Simulation summary

WReCo2P2 (Pmn2_1, no. 31), H interstitial | r²SCAN | binding energy E_b of one inserted H atom: -1.29 eV | volume change on inserting one H atom: 3.0 Å³ | change in total magnetization of the cell upon insertion of one H atom: 0.66 μ_B